DFT results

## HfO2(001) (monoclinic, aminated, 3.8 bridging NH2 + 3.8 bridging OH per nm²), C atom (bonded to 3 H and C; C-C 1.48 Å) of intact adsorbed acetylacetone (enol), 0.95 nm⁻² coverage
PBEsol ΔSCF on r²SCAN+rVV10 geometries results
remark: its lab check passed, but had no case like this; the surface is metastable, as it has a lower form; at best metastable, as a reacted form is lower
C 1s core-level binding energy (CLBE, from the surface's pre-adsorption vacuum level, aligned to one measured peak): 290.92 eV

## clean β-Si3N4(0001) slab, C atom (in C11H22HfN3; bonded to 2 C and Hf, and to Si of the surface) of reacted HfCp(NMe2)3 (split into C11H22HfN3 (on N and Si) and H (on N)), 0.67 nm⁻² coverage
HSE06 ΔSCF on r²SCAN+rVV10 geometries results
remark: its lab check passed, but had no case like this; the surface is metastable, as it has a lower form; other products may be lower
C 1s core-level binding energy (CLBE, from the surface's pre-adsorption vacuum level, aligned to one measured peak): 289.78 eV